{"compound": "HgCd3SeTe3", "space_group": "P3m1", "system": "As replacing Te (As_Te) (next to 4 Cd), 1 in 12", "method": "PET-MAD-S 1.6 (machine-learned potential)", "substitutional energy [eV]": 1.27}
{"compound": "SnCu2BaS4", "space_group": "P3_121", "system": "As replacing S (As_S) (site 1 of 2), 1 in 12", "method": "r2SCAN", "substitutional energy [eV]": 1.84}
{"compound": "MnAl6", "space_group": "Cmcm", "system": "Cd substituting for Mn, 1 in 6", "method": "LDA", "remark": "doubtful: it includes the strain energy of another functional's geometry", "substitutional energy [eV]": 3.09}
{"compound": "TiNb2HfO8", "space_group": "Pm", "system": "F replacing O (F_O) (site 1 of 8), 1 in 16", "method": "PBEsol", "substitutional energy [eV]": 1.10}
{"compound": "Al6Ge5", "space_group": "R-3c", "system": "Ga substituting for Ge (6-fold site), 1 in 30", "method": "HSE06", "remark": "doubtful", "substitutional energy [eV]": 0.51}
{"compound": "hexagonal MnCoGe", "space_group": "P63/mmc", "system": "Si substituting for Ge, 1 in 12", "method": "r2SCAN", "substitutional energy [eV]": -0.53}
{"compound": "LaAt3", "system": "Se replacing At (Se_At) (2-fold site) in a sheet, 1 in 24", "method": "SOGGA", "remark": "doubtful: it includes the strain energy of another functional's geometry", "substitutional energy [eV]": 1.18}
{"compound": "AgSe3I", "space_group": "Pmna", "system": "S replacing Se (S_Se) (3-fold site), 1 in 24", "method": "MACE-MPA-0+D3(BJ) (machine-learned potential)", "remark": "doubtful: it relaxed to a cell whose proportions differ from the given one's by over 8%", "substitutional energy [eV]": 0.06}
{"compound": "AlTi3N2 MAX phase", "system": "Bi replacing Ti (Bi_Ti) (6-fold site), 1 in 24", "method": "AM05", "remark": "doubtful: it includes the strain energy of another functional's geometry", "substitutional energy [eV]": 9.92}
{"compound": "PdHf6As2", "space_group": "P31m", "system": "Ta replacing Hf (Ta_Hf) (4-fold site), 1 in 18", "method": "PBEsol", "substitutional energy [eV]": 0.55}
{"compound": "GaCu2Zr", "space_group": "P6_3/mmc", "system": "Hf replacing Zr (Hf_Zr), 1 in 8", "method": "HSE06", "substitutional energy [eV]": 0.22}
{"compound": "B2 AlRh", "space_group": "Pm-3m", "system": "Li replacing Rh (Li_Rh), 1 in 32", "method": "PBEsol", "remark": "doubtful", "substitutional energy [eV]": 1.60}